{"formula": "amorphous In-Ga-Zn oxide (In:Ga:Zn = 2:1:1)", "case": "Ga atom (bonded to 4 O at 1.79 to 1.90 Å), defect-free, quenched sample 7", "xc": "r2SCAN", "remark": "such values missed their lab check; a learned potential made the glass", "⁷¹Ga quadrupolar coupling constant C_Q [MHz]": -16.0, "quadrupolar asymmetry parameter η_Q": 0.60}
{"formula": "the reaction Co(CH3C(O)CHC(CH2)O)(acac)* → Co(acac)* + CH3C(O)CHC(CH2)O* on Si-terminated CoSi2(111)", "case": "acac: acetylacetonate", "xc": "harmonic transition-state theory on rev-vdW-DF2", "remark": "this method missed its lab check on barriers; the barrier may be too low, as DFT didn't follow the whole path; the barrier may be far too high, as the path may not begin at the reactant's lowest pose", "log10 of the forward rate constant in s⁻¹ at 200 °C": 9.5, "log10 of the forward rate constant in s⁻¹ at 300 °C": 10.1, "log10 of the forward rate constant in s⁻¹ at 400 °C": 10.5, "log10 k_b (s⁻¹ per site, unit coverages) at 300 °C": 4.0}